Computed values

r2SCAN meta-GGA run on Ag4Zn(001) (C2/m, no. 12), slab thickness = 9.0 Å finished: E_vac − EF = 4.05 eV